Crystal	System	Method	Remark	ΔE_sub of C relative to the most stable C state there [eV]	Interstitial C energy relative to the most stable C site there [eV]
interphase-boundary diffusion of C along coincidence-matched Cu(111)/O-terminated α-quartz SiO2(0001)	4:1 coincidence cell, rotation angle 0°, SiO2 strained by 2.8% and 2.8%	PBEsol	the same calculation in r2SCAN missed its lab check; an idealized interface	0.00	0.61
C grain-boundary diffusion in fcc Cu along the Σ5 (310)[001] symmetric tilt boundary	-	PBEsol	the same calculation in r2SCAN missed its lab check	0.86	0.00